DFT results

bare (100) face of TiN, reaction Ru(chd)(CO)3 → C9H7O3Ru* + H* (by C-H scission, on the surface's metal atoms; Ru(chd)(CO)3 = tricarbonyl(1,3-cyclohexadiene)ruthenium) at a full inhibitor layer of acetylacetone (enol) (bound by Hacac → C5H7O2* + ½ H2; 3.4 per nm²), less one molecule per cell,, 10 Pa gas pressure, 1.78 nm² cell | transition-state theory on rev-vdW-DF2//r2SCAN+rVV10 (remark: not checked against measurements; from a constrained structure, not a true saddle; with estimated vibrations) | log10 of the reaction probability per collision (250 °C): -23.7
bare ruthenium(0001), reaction Hf(NO3)4 → HfN4O12* (with its ring open) at a full inhibitor layer of (dimethylamino)trimethylsilane (bound by SiMe3(NMe2) → SiC5H14N* + ½ H2; 1.9 per nm²), less one molecule per cell,, 10 Pa gas pressure, 1.57 nm² cell | transition-state theory on r2SCAN+rVV10 (remark: not checked against measurements; an upper limit; with estimated vibrations) | log10 of the reaction probability per collision (250 °C): 0.0
gas-phase reaction MoH2Cp2 + C6H5OH → MoH(OC6H5)Cp2 + H2, second reactant: a molecular model of a phenolic hydroxyl; surface modeled: an oxidised carbon mask, or a resist | transition-state theory with Eckart tunneling on ωB97M-V//ωB97X-D3(BJ) (remark: not checked against measurements) | log10 of the reaction probability per collision (100 °C, high-pressure limit): -29.6 | log10 of the reaction probability per collision (200 °C, high-pressure limit): -24.5 | log10 of the reaction probability per collision (300 °C, high-pressure limit): -21.3 | log10 of the reaction probability per collision (400 °C, high-pressure limit): -18.9
amorphous HfO2 with 6.7 OH per 100 Å² of surface, reaction O-H* + Hf(OtBu)4 → O-Hf(OtBu)3* + tBuOH (Hf(OtBu)4 = tetrakis(tert-butoxo)hafnium) at a full inhibitor layer of bis(dimethylamino)dimethylsilane (bound by SiMe2(NMe2)2 + H* → SiC4H12N* + C2H7N; 1.7 per nm²), 10 Pa gas pressure, 1.19 nm² cell | transition-state theory on HSE06-D3(BJ)//r2SCAN+rVV10 (remark: not checked against measurements; a higher saddle may lie on the way; a surface atom is drawn up, over an unknown barrier; an unconfirmed saddle; one patch of a glass that a learned potential made; with estimated vibrations) | log10 of the reaction probability per collision (250 °C): -13.6
bare tungsten(110), reaction Mo(PhEt)2 → C16H19Mo* + H* (by C-H scission; Mo(PhEt)2 = bis(ethylbenzene)molybdenum), 10 Pa gas pressure, 1.13 nm² cell | transition-state theory on rev-vdW-DF2//r2SCAN+rVV10 (remark: this method missed its lab check on sticking probabilities; a lower, reacted state exists; a structure isn't fully relaxed; crowded by its periodic images) | log10 of the reaction probability per collision (250 °C): 0.0
bare Mo(110), reaction Si(nPr)Cl3 → SiC3H7* + Cl* + Cl* + Cl* (in which further bonds part too; Si(nPr)Cl3 = trichloro(propyl)silane), 1.12 nm² cell, gas at 10 Pa | transition-state theory on rev-vdW-DF2//r2SCAN+rVV10 (remark: this method missed its lab check on sticking probabilities; an upper limit; no saddle was found) | log10 of the reaction probability per collision (250 °C): 0.0
bare cobalt(0001), reaction [C6H5N]H* + MoO2Cl2 → [C6H5N]MoOCl2(OH)* at a full inhibitor layer of aniline (bound by aniline → C6H6N* + ½ H2; 2.0 per nm²), less one molecule per cell,, 10 Pa gas pressure, 1.47 nm² cell | transition-state theory on optB88-vdW//r2SCAN+rVV10 (remark: not checked against measurements; a higher saddle may lie on the way; an upper limit; with estimated vibrations) | log10 of the reaction probability per collision (400 °C): 0.0
homogeneous gas-phase protolytic reaction between TaBr5 and CH3OH producing Ta(CH3O)Br4 and HBr | transition-state theory with Eckart tunneling on ωB97M-V//ωB97X-D3(BJ) (remark: this method missed its lab check on rates; overstated, as the saddle lies below the reactants) | log10 of the reaction probability per collision (100 °C, high-pressure limit): -3.5 | log10 of the reaction probability per collision (200 °C, high-pressure limit): -3.8 | log10 of the reaction probability per collision (300 °C, high-pressure limit): -4.0 | log10 of the reaction probability per collision (400 °C, high-pressure limit): -4.1
gas-phase oxidative addition Mo(CH2CHCH2)Cp(CO) + SiH2Cl2 → Mo(CH2CHCH2)(SiH2Cl)CpCl(CO) | transition-state theory with Eckart tunneling on ωB97M-V//ωB97X-D3(BJ) (remark: this method missed its lab check on rates; part of the path wasn't followed, so the barrier may be higher; overstated, as the saddle lies below the reactants; may be far slower at low pressure) | log10 of the reaction probability per collision (100 °C, high-pressure limit): -3.7 | log10 of the reaction probability per collision (200 °C, high-pressure limit): -4.4 | log10 of the reaction probability per collision (300 °C, high-pressure limit): -4.8 | log10 of the reaction probability per collision (400 °C, high-pressure limit): -5.1
the gas-phase protolysis WF6 + CH3OH → W(CH3O)F5 + HF | transition-state theory with Eckart tunneling on ωB97M-V//ωB97X-D3(BJ) (remark: this method missed its lab check on rates) | log10 of the reaction probability per collision (100 °C, high-pressure limit): -12.3 | log10 of the reaction probability per collision (200 °C, high-pressure limit): -10.7 | log10 of the reaction probability per collision (300 °C, high-pressure limit): -9.6 | log10 of the reaction probability per collision (400 °C, high-pressure limit): -8.9
gas-phase formation of Al(SiCl3)Cl2 and HCl from AlCl3 and SiHCl3 by silylation | transition-state theory with Eckart tunneling on ωB97M-V//ωB97X-D3(BJ) (remark: not checked against measurements) | log10 of the reaction probability per collision (100 °C, high-pressure limit): -28.8 | log10 of the reaction probability per collision (200 °C, high-pressure limit): -23.8 | log10 of the reaction probability per collision (300 °C, high-pressure limit): -20.5 | log10 of the reaction probability per collision (400 °C, high-pressure limit): -18.2
vapor-phase SiH2Cl2 addition to MoOCl4 producing Mo(SiH2ClO)Cl5 | transition-state theory with Eckart tunneling on ωB97M-V//ωB97X-D3(BJ) (remark: not checked against measurements; may be far slower at low pressure) | log10 of the reaction probability per collision (100 °C, high-pressure limit): -22.4 | log10 of the reaction probability per collision (200 °C, high-pressure limit): -18.9 | log10 of the reaction probability per collision (300 °C, high-pressure limit): -16.6 | log10 of the reaction probability per collision (400 °C, high-pressure limit): -15.0
amorphous Si3N4 with 4.3 NH2 and 4.3 NH per 100 Å² of surface, reaction N-H* + Hf(NEtMe)4 → N-Hf(NEtMe)3* + HNEtMe (Hf(NEtMe)4 = tetrakis(ethylmethylamido)hafnium) at a full inhibitor layer of acetylacetone (enol) (bound by Hacac + NH2* → C5H7O2* + NH3; 3.4 per nm²), less one molecule per cell,, 10 Pa gas pressure, 1.16 nm² cell | transition-state theory on ωB97M-V//r2SCAN+rVV10 (remark: not checked against measurements; from a constrained structure, not a true saddle; its edge-sharing tetrahedra may be unusually reactive; one patch of a glass that a learned potential made; the slab has a lower form; with estimated vibrations) | log10 of the reaction probability per collision (250 °C): -21.4
homogeneous gas-phase protolytic reaction between SiH2Cl2 and CH3CH(CH3)OH producing SiH2ClOCH(CH3)2 and HCl | transition-state theory with Eckart tunneling on ωB97M-V//ωB97X-D3(BJ) (remark: this method missed its lab check on rates) | log10 of the reaction probability per collision (100 °C, high-pressure limit): -9.9 | log10 of the reaction probability per collision (200 °C, high-pressure limit): -9.1 | log10 of the reaction probability per collision (300 °C, high-pressure limit): -8.6 | log10 of the reaction probability per collision (400 °C, high-pressure limit): -8.2
amorphous Ta2O5 with 4.7 OH per 100 Å² of surface, reaction O-H* + Hf(NMe2)4 → O-Hf(NMe2)3* + HNMe2 (Hf(NMe2)4 = tetrakis(dimethylamido)hafnium), 10 Pa gas pressure, 1.27 nm² cell | transition-state theory on rev-vdW-DF2//r2SCAN+rVV10 (remark: this method missed its lab check on sticking probabilities; an upper limit; no saddle was found; one patch of a glass that a learned potential made; the slab has a lower form; with estimated vibrations) | log10 of the reaction probability per collision (250 °C): 0.0
gas-phase reaction Hf(CH3)2Cp2 + Si(O)(OSiH3)2 → Hf(OSi(OSiH3)2(cyclo[CHCHCHCHCH]))(CH3)2Cp, second reactant: a molecular model of a silanone, which is an Si=O; surface modeled: silica | transition-state theory with Eckart tunneling on ωB97M-V//ωB97X-D3(BJ) (remark: not checked against measurements; overstated, as the saddle lies below the reactants) | log10 of the reaction probability per collision (100 °C, high-pressure limit): -5.2 | log10 of the reaction probability per collision (200 °C, high-pressure limit): -5.6 | log10 of the reaction probability per collision (300 °C, high-pressure limit): -5.9 | log10 of the reaction probability per collision (400 °C, high-pressure limit): -6.1
amorphous Al2O3 with 7.2 OH per 100 Å² of surface, reaction MoF6 → MoF5* + F* at a full inhibitor layer of bis(dimethylamino)dimethylsilane (bound by SiMe2(NMe2)2 + H* → SiC4H12N* + C2H7N; 1.8 per nm²), 10 Pa gas pressure, 1.11 nm² cell | transition-state theory on optB88-vdW//r2SCAN+rVV10 (remark: not checked against measurements; from a constrained structure, not a true saddle; one patch of a glass that a learned potential made; other bonds change too; the slab has a lower form; the top may be a constrained point on the way into the layer; with estimated vibrations) | log10 of the reaction probability per collision (400 °C): -1.7
gas-phase abstraction Cu(iPr-amd) + H → Cu(CH3CH(CH3)NC(CH2)NCH(CH3)CH3) + H2, iPr-amd: N,N'-diisopropylacetamidinate | transition-state theory with Eckart tunneling on ωB97M-V//ωB97X-D3(BJ) (remark: not checked against measurements) | log10 of the reaction probability per collision (100 °C, high-pressure limit): -6.6 | log10 of the reaction probability per collision (200 °C, high-pressure limit): -5.8 | log10 of the reaction probability per collision (300 °C, high-pressure limit): -5.3 | log10 of the reaction probability per collision (400 °C, high-pressure limit): -4.8
homogeneous gas-phase protolytic reaction between Ir(CH2CHCH2)(CO)3 and HI producing IrI(CO)3 and CH3CHCH2 | transition-state theory with Eckart tunneling on ωB97M-V//ωB97X-D3(BJ) (remark: this method missed its lab check on rates; part of the path wasn't followed, so the barrier may be higher) | log10 of the reaction probability per collision (100 °C, high-pressure limit): -8.9 | log10 of the reaction probability per collision (200 °C, high-pressure limit): -7.9 | log10 of the reaction probability per collision (300 °C, high-pressure limit): -7.3 | log10 of the reaction probability per collision (400 °C, high-pressure limit): -6.8
gas-phase reaction HfCp2Cl2 + cyclo[NHSiH2NHSiH2] → Hf(cyclo[NSiH2NHSiH2])Cp2Cl + HCl, second reactant: a molecular model of a silazane ring of two Si; surface modeled: silicon nitride | transition-state theory with Eckart tunneling on ωB97M-V//ωB97X-D3(BJ) (remark: not checked against measurements; a structure keeps a stray imaginary mode) | log10 of the reaction probability per collision (100 °C, high-pressure limit): -10.9 | log10 of the reaction probability per collision (200 °C, high-pressure limit): -9.8 | log10 of the reaction probability per collision (300 °C, high-pressure limit): -9.1 | log10 of the reaction probability per collision (400 °C, high-pressure limit): -8.7